DFT results

According to r2SCAN, ScPd4ZnGa2 (space group P4/mmm) (P4/mmm ordering, 67% unlike pairs) has a lattice constant a of 4.459 Å, a lattice constant c of 6.077 Å, a density of 9.284 g/cm³ and a mean distance to the nearest neighbour of 2.678 Å. At the HSE06+D3 level, C4H8N2O4 (space group C2/m) (+3.6% shear strain between [100] and [010]) (remark: doubtful) shows a hole mass (harmonic mean over directions) of 5.997 m_e. At the evGW@r²SCAN level, In6AlAs7 (space group R3m) shows a calculated band gap of 0.7 eV. At the HSE06+D3 level, Ti2Br3ClI2 (space group Pm) (applied [001]–[010] shear of +4.5%) shows a mean distance to the nearest neighbour of 2.537 Å, a shortest distance from I to its first shell of neighbours of 2.712 Å and a longest distance from I to its first shell of neighbours of 2.833 Å. At the MACE-MPA-0 (machine-learned potential) level, TiNi2Al5 (space group P2/m) shows a lowest optical phonon at the zone centre (negative if imaginary) of -47.81 cm⁻¹. At the HSE06 level, CsAu2PO4 (space group I-42m) (remark: doubtful: it includes the strain energy of another functional's geometry) shows a formation energy of -1.2 eV/atom. At the PBEsol level, MoMnGe (space group P-62m) shows a magnetic moment of 0.5 μB/atom. At the HSE06 level, CsIn5S8 (space group C2/m) shows a calculated smallest direct gap of 2.407 eV. At the r²SCAN+rVV10 level, Tl4SSe (space group C2/m) ((010) plane strained biaxially by -0.8%) shows a lattice constant a of 13.55 Å, a lattice constant b of 4.344 Å, a lattice constant c of 7.413 Å, a density of 8.441 g/cm³, a mean distance to the nearest neighbour of 2.930 Å and a shortest distance from S to its first shell of neighbours of 2.892 Å. According to r2SCAN, LiYbSi (space group P-6m2) has a volume of 20 Å³/atom. At the HSE06 level, In3Ga2As3Sb2 (space group I-4m2) ([100] axis strained uniaxially by -2.4%) shows a calculated band gap of 0.2 eV. At the DSH level, C2H8N4O3 (space group P2_1/c) (under an applied pressure of 1.5 GPa) shows a calculated smallest direct gap of 9.384 eV. At the PBEsol+DMFT level, CrB-type VB (space group Cmcm) (-2.25% uniaxial strain along [100]) shows a largest lasting moment of a d shell in the paramagnet of 0.038 μB, a largest instantaneous moment of a d shell of 1.760 μB and a mass enhancement of the quasiparticles of 1.173. According to PBEsol, Cu3VS3Te (space group R3m) has a volume of 20 Å³/atom. According to PET-OMat-S (machine-learned potential), Na2Ta2Se3S (space group P3m1) has a lowest optical phonon at the zone centre (negative if imaginary) of 34.19 cm⁻¹. At the PET-OMAD-S (machine-learned potential) level, BaSr3O8 (space group Fmmm) shows a volume of 16 Å³/atom.